{"compound": "ZnPuF6·3H2O", "space_group": "P-1", "method": "r2SCAN+U", "minimum O–H interatomic distance [Å]": 0.97, "minimum H–F interatomic distance [Å]": 1.67, "minimum Zn–F interatomic distance [Å]": 1.99, "minimum Pu–F interatomic distance [Å]": 2.23}
{"compound": "triclinic AgGaI2Br2", "space_group": "P1, triclinic", "method": "r2SCAN+rVV10", "minimum Ga–Br interatomic distance [Å]": 2.36, "minimum Ga–I interatomic distance [Å]": 2.55, "minimum Ag–Br interatomic distance [Å]": 2.71}
{"compound": "trigonal lithium bismuth manganese chloride (LiBiMnCl6)", "space_group": "P-31c, trigonal", "method": "r2SCAN+U+rVV10", "minimum Mn–Cl interatomic distance [Å]": 2.54, "minimum Li–Cl interatomic distance [Å]": 2.63, "minimum Bi–Cl interatomic distance [Å]": 2.72}
{"compound": "tetragonal intermetallic Nb2PtAu", "space_group": "P4/mmm, tetragonal", "method": "r2SCAN meta-GGA", "NN Nb–Nb separation [Å]": 2.83, "minimum Pt–Au interatomic distance [Å]": 2.83}
{"compound": "Tl2BiP2S7", "space_group": "C2/c", "method": "r2SCAN+rVV10", "minimum P–S interatomic distance [Å]": 1.98, "minimum Bi–S interatomic distance [Å]": 2.77, "minimum Tl–S interatomic distance [Å]": 3.09}
{"compound": "monoclinic intermetallic Ca8Ag2Al", "space_group": "C2/m, monoclinic", "method": "r2SCAN meta-GGA", "minimum Ca–Ag interatomic distance [Å]": 3.10, "minimum Ca–Al interatomic distance [Å]": 3.28}
{"compound": "hexagonal intermetallic SrPd3Zn2", "space_group": "P6/mmm, hexagonal", "method": "r2SCAN meta-GGA", "minimum Pd–Zn interatomic distance [Å]": 2.56, "minimum Sr–Zn interatomic distance [Å]": 3.27}
{"compound": "orthorhombic intermetallic V2NiPt5", "space_group": "Pbam, orthorhombic", "method": "r2SCAN meta-GGA", "minimum Ni–Pt interatomic distance [Å]": 2.64, "minimum V–Pt interatomic distance [Å]": 2.64}